First-principles data

* (100)-oriented Cu2MnMgS4 surface in I-42m, No. 121, slab thickness = 8.0 Å: hybrid DFT (HSE06) ionization energy 5.3 eV
* (110)-oriented cobalt phosphosulfide surface in Pmn2_1, No. 31, slab thickness = 13.3 Å: DFT (r2SCAN) ionization energy 5.1 eV
* (110)-oriented CaSr2BN3 surface in P4/mmm, No. 123, slab thickness = 5.2 Å: rev-vdW-DF2 ionization energy 3.0 eV
* SnSSe, neutral missing Sn atom (v_Sn) (next to 4 S and 2 Se) in a sheet, 24 atoms/cell: HISS ionization energy 6.4 eV
* (11-20)-oriented Cu2SrSe2 surface in P-3m1, No. 164, slab thickness = 6.2 Å: rev-vdW-DF2 ionization energy 3.9 eV
* NiBa2F6, (0001) thin film, thickness ≈ 9 Å, indices referred to the ordered cell, Sr substituted for the outermost Ba: DFT-PBEsol ionization energy 4.5 eV
* AlInSrTe4, (100) thin film, thickness ≈ 12 Å, indices referred to the ordered cell, S substituted for the outermost Te: HISS ionization energy 6.1 eV
* (11-20)-oriented ZnCd4S4Te surface in R3m, No. 160, slab thickness = 8.3 Å: vdW-DF-cx ionization energy 5.6 eV